DFT results

Within PBEsol, Ge₃Si₃N₈ [P6̄] ((0001)-plane biaxial strain: +1.6%) is found to have a lattice constant a of 7.959 Å, a c lattice constant of 2.975 Å, a mass density of 4.214 g/cm3, an average nearest-neighbour interatomic distance of 1.779 Å, a shortest Si–X distance (X in the first shell) of 1.754 Å and a maximum first-shell bond length around silicon of 1.763 Å. Within LDA, TiSi₅N₈ [I4̄] (P = 9 GPa) is found to have a lattice constant a of 6.461 Å, a c lattice constant of 6.393 Å, a mass density of 3.737 g/cm3, an average nearest-neighbour interatomic distance of 1.724 Å, a shortest Si–X distance (X in the first shell) of 1.699 Å and a maximum first-shell bond length around silicon of 1.745 Å. Within r²SCAN+D3(BJ), NbMoS₃Se [P3m1] is found to have a lattice constant a of 3.282 Å, a c lattice constant of 24.72 Å, a mass density of 5.241 g/cm3, an average nearest-neighbour interatomic distance of 2.456 Å, a shortest S–X distance (X in the first shell) of 2.415 Å and a maximum first-shell bond length around sulfur of 2.460 Å. Within PBE, BaSrLaRuO₆ [R3] ((0001)-plane biaxial strain: -1.5%) is found to have a lattice constant a of 6.016 Å, a c lattice constant of 14.70 Å, a mass density of 6.065 g/cm3, an average nearest-neighbour interatomic distance of 2.138 Å, a shortest Ba–X distance (X in the first shell) of 2.669 Å and a maximum first-shell bond length around barium of 3.062 Å. In4AlGaSb6 [P3m1] (-1.6% biaxial strain in the (0001) plane) was studied in PBE, where its lattice constant a equals 4.531 Å, its c lattice constant equals 45.36 Å, its mass density equals 5.299 g/cm3, its average nearest-neighbour interatomic distance equals 2.765 Å, its shortest Ga–X distance (X in the first shell) equals 2.697 Å and its maximum first-shell bond length around gallium equals 2.741 Å. Within PBEsol, GaVC₂ [Cm] ((001)-plane biaxial strain: +1.5%) is found to have a lattice constant a of 26.34 Å, a b of 3.327 Å, a c lattice constant of 5.491 Å, a mass density of 5.003 g/cm3, an average nearest-neighbour interatomic distance of 1.907 Å and a shortest Ga–X distance (X in the first shell) of 2.007 Å. Within PBE, InGa₂AlAs₄ [R3m] (uniaxially strained by -2% along [0001]) is found to have a lattice constant a of 4.155 Å, a c lattice constant of 39.83 Å, a mass density of 4.859 g/cm3, an average nearest-neighbour interatomic distance of 2.484 Å, a shortest Al–X distance (X in the first shell) of 2.443 Å and a maximum first-shell bond length around aluminum of 2.510 Å. Within PBE+D3(BJ), MoSeTe [P6̄m2] (uniaxially strained by +0.75% along [11̄00]) is found to have a lattice constant a of 3.396 Å, a c lattice constant of 13.16 Å, a mass density of 7.679 g/cm3, an average nearest-neighbour interatomic distance of 2.621 Å, a shortest Se–X distance (X in the first shell) of 2.549 Å and a maximum first-shell bond length around selenium of 2.555 Å.